hcp Ir (P6_3/mmc), V(Ir)× center, 36-atom cell, from the pure elements by PET-OMat-S (machine-learned potential) => energy of formation 1.3 eV; vs expt.: Ir (Fm-3m): vacancy formation energy = 1.97 eV
LiNbO3-type LiTaO3, Li(Ta)× center, 40-atom cell, from the pure elements by MACE-MPA-0+D3(BJ) (machine-learned potential) => energy of formation 12.7 eV
BiSbSeTe2 (P1), V(Bi)× center (next to 1 Se and 5 Te), 30-atom cell, from the pure elements by r2SCAN+rVV10 (remark: doubtful: it includes the strain energy of another functional's geometry) => energy of formation 1.6 eV
Ge7C (P3m1), V(Ge)× center (site 7 of 7), 32-atom cell, C-rich by DFT (LDA) (remark: doubtful: it includes the strain energy of another functional's geometry) => energy of formation 2.1 eV
AgAl3 (Cmmm), neutral Ag-on-Al antisite (next to 4 Ag and 8 Al), 32-atom cell, Ag-rich by DFT-PBEsol => energy of formation -0.2 eV
SnPS3 (Pc), neutral Sn vacancy (9-fold site), 40-atom cell, from the pure elements by DFT-PBE => energy of formation 2.4 eV
SnSi3 (P-6m2), V(Si)× center (next to 1 Si and 3 Sn), 32-atom cell, Si-rich by DFT (LDA) => energy of formation 1.3 eV
zircon-type YVO4, v(V)× center, 36-atom cell, from the pure elements by DFT-PBEsol => energy of formation 12.3 eV
AlBN2 (R3m), neutral N vacancy (next to 1 B), 28-atom cell, from the pure elements by MACE-MPA-0 (machine-learned potential) => energy of formation 4.3 eV
Ge4Si3 (Cm), Ge(Si)× center (site 6 of 6), 42-atom cell, Ge-rich by DFT (LDA) (remark: doubtful: it includes the strain energy of another functional's geometry) => energy of formation 0.0 eV
Nb4WCN4 (P3m1), O(i)× center, 40-atom cell, from the pure elements by r2SCAN+rVV10 (remark: doubtful: it includes the strain energy of another functional's geometry) => energy of formation 2.2 eV
TiSiC2 (P6_3mc), Si(C)× center (next to 3 Si and 1 Ti), 32-atom cell, from the pure elements by DFT-PBEsol => energy of formation 1.9 eV
InGa2Al3N6 (P3m1), neutral N vacancy (site 4 of 6), 36-atom cell, from the pure elements by PET-OMat-S (machine-learned potential) => energy of formation 2.5 eV
LuAlO3 (Cm), V(Al)× center (4-fold site), 30-atom cell, from the pure elements by DFT-PBE (remark: doubtful) => energy of formation 12.0 eV
xenotime-type LuAsO4, V(As)× center, 48-atom cell, from the pure elements by DFT-PBE (remark: doubtful: it includes the strain energy of another functional's geometry) => energy of formation 7.3 eV
PbTiO3 (P4mm), V(Pb)× center, 30-atom cell, from the pure elements by DFT-PBEsol (remark: doubtful: it includes the strain energy of another functional's geometry) => energy of formation 4.2 eV
Ta5NbC3 (P1), V(Ta)× center (site 2 of 5), 36-atom cell, from the pure elements by DFT-PBEsol => energy of formation 5.6 eV
AsSbSe3 (Pnma), Se(Sb)× center, 40-atom cell, from the pure elements by rVV10 => energy of formation 1.5 eV
Si2SnGe (P-4m2), Li(i)× center, 32-atom cell, from the pure elements by MACE-MPA-0 (machine-learned potential) => energy of formation -0.2 eV
Ti3AlN4 (P-43m), Ti(Al)× center, 32-atom cell, from the pure elements by DFT (r2SCAN) => energy of formation -1.5 eV
In2Ga2Se3Te (P3m1), neutral Te interstitial, 32-atom cell, from the pure elements by PBE+D3 (remark: doubtful: it includes the strain energy of another functional's geometry) => energy of formation 2.1 eV
Mo7W (Im-3m), Mo(W)× center, 32-atom cell, Mo-rich by rSCAN (remark: doubtful: it includes the strain energy of another functional's geometry) => energy of formation 0.1 eV
YScAlN3 (Pm), neutral Al vacancy (6-fold site), 24-atom cell, from the pure elements by optB88-vdW (remark: doubtful: it includes the strain energy of another functional's geometry) => energy of formation 8.1 eV
PbFCl-type BaFCl, V(F)× center, 24-atom cell, from the pure elements by DFT (r2SCAN) (remark: doubtful: it includes the strain energy of another functional's geometry) => energy of formation 6.7 eV